TiNbSi4 in F222
functional: PW91
density of states N(E) averaged over approximately EF ± 0.4 eV: 0.286 states/eV per atom

CCr2NNb2(110) surface in P4mm, tetragonal, 6.4 Å film
functional: r2SCAN
density of states N(E) averaged over approximately EF ± 0.2 eV: 0.505 states/eV per atom

AgLiH4N2 in Fdd2
functional: revPBE
theoretical bandgap energy: 2.88 eV

antifluorite magnesium germanide(311) surface, 13.4 Å film
functional: LAK
remark: doubtful: it includes the strain energy of another functional's geometry
surface energy per unit area: 1.23 J/m^2

CrGe2MoTe6 in R3, rhombohedral, freestanding sheet, 2 layers
functional: PBE+D3(BJ)
total magnetic moment per atom: 0.56 μB per atom

Si5C3Ge2 in C2, (100) surface, 7.6 Å film
functional: LDA
electron affinity: 4.42 eV

BiSbSeTe2 in C2/m, monoclinic, freestanding sheet, 2 layers
functional: PET-OMat-S+D3(BJ) (machine-learned potential)
energy of cleavage: 0.40 J/m^2

N3TaW2 in R32, rhombohedral, point defect Bi(Ta), under +2% of biaxial strain in the (0001) plane, 1 in 4
functional: r2SCAN
density of states N(E) averaged over approximately EF ± 0.4 eV: 0.421 states/eV per atom

HfS3SeSn in C2/m, monoclinic
functional: PBEsol
remark: doubtful: it includes the strain energy of another functional's geometry
E_form: -0.93 eV atom⁻¹

rammelsbergite (NiAs2) in Pnnm, (100) surface, 11.8 Å film
functional: PBEsol
E_vac − EF: 4.79 eV

BrClCuLi(11-20) surface in P3m1, trigonal, 7.8 Å film
functional: PBEsol
VBM depth below vacuum: 5.31 eV

Al4GaSb5(11-20) surface in R3m, rhombohedral, 6.5 Å film
functional: LDA
theoretical bandgap energy: 0.00 eV
experiment: Al0.8Ga0.2Sb (alloy, F-43m): band gap = 1.49 eV (300 K, cast ingot, p-type 8.6e17 to 2.8e18 cm-3, optical)

Al5Ga3P8 in P3m1, trigonal, point defect Si(P) (next to 2 Al and 2 Ga), 1 in 16
functional: PBEsol
remark: doubtful: the moment doesn't fit the electron count, so bands are partly filled on this k-mesh
total spin magnetic moment of the cell: 0.555 Bohr magnetons
maximum local spin moment: 0.081 Bohr magnetons

lithium orthogermanate in Cmcm, orthorhombic, neutral point defect Va(Ge), 36-atom cell
functional: PBE
total spin magnetic moment of the cell: 4 Bohr magnetons
maximum local spin moment: 0.535 Bohr magnetons

TiMo2 in P21/m
functional: PET-OMat-S (machine-learned potential)
E_form: -0.08 eV atom⁻¹

hexagonal zinc sulfide(10-10) surface, 10.0 Å film
functional: HSE06@PBE
VBM depth below vacuum: 6.83 eV
experiment: ZnS (phase not stated): ionisation energy = 7.5 eV (photothreshold)